Computed values

compound & case & theory & remark & result \\
\hline
rupture of the silicon–oxygen bond of the low-k organosilicate model compound Si(CH$_{3}$)(OH)$_{2}$-OSiH$_{3}$ by the F⁻ anion in an aqueous medium & 2 additional explicit H₂O, etchant at 1 mol L⁻¹, associative reaction path & ωB97M-V/SMD//B3LYP-D4 & this method missed its lab check & free energy of activation ΔG$_{act}$ (25 °C, max. rise from reactants or any prior minimum) 47.7 kJ mol⁻¹; log₁₀(k$_{TST}$/s⁻¹) per bond (25 °C, [etchant] = 1 M) 4.4; Eyring log(k$_{2}$/M⁻¹ s⁻¹) per bond at 25 °C and infinite dilution 4.4 \\
In-N bond breaking by HF$_{2}$⁻(aq) in InN modeled as an InCl$_{2}$(H$_{2}$O)-NHIn(OH)$_{2}$(H$_{2}$O) cluster & extra explicit H2O: 3, etchant: 1 mol/L, path: alternative to lowest found, mechanism: metal binds incoming group first & r2SCAN-D4/SMD//B3LYP-D4 & this method missed its lab check; the metal has fewer neighbors than in many solids, so may react far more easily than its film; the metal may hold too few waters; ωB97M-V's barriers on metals are below measured ones; forms with a further bridge, which can be much lower, were left out & free energy of activation ΔG$_{act}$ (25 °C, max. rise from reactants or any prior minimum) 67.3 kJ mol⁻¹ \\
Si–N bond cleavage by F⁻ in the silicon nitride cluster model SiF$_{3}$-NHSiH$_{3}$ in aqueous solution & extra explicit waters: 2, etchant: 1 M, mechanism: associative, path: alternative to the lowest found & ωB97M-V/C-PCM//B3LYP-D4 & this method missed its lab check; ωB97M-V's Si-N barriers are far below those from measured etch rates & free energy of activation ΔG$_{act}$ (25 °C, max. rise from reactants or any prior minimum) 45.0 kJ mol⁻¹ \\
attack of HF$_{2}$⁻, accompanied by NH$_{4}$⁺, that cleaves the Si–Ge bond of Si(GeH$_{3}$)$_{2}$(OH)-GeH$_{3}$ (a molecular model of SiGe) in water & extra explicit H2O: 3, etchant: 1 mol/L, preassociated, mechanism: associative & r2SCAN-D4/SMD//B3LYP-D4 & this method missed its lab check; ωB97M-V's barriers for Ge and SiGe are far above those from measured etch rates & free energy of activation ΔG$_{act}$ (25 °C, max. rise from reactants or any prior minimum) 63.3 kJ mol⁻¹; log10 of the per-bond transition state theory rate in s⁻¹ at 25 °C with 1 M preformed etchant complex 1.7 \\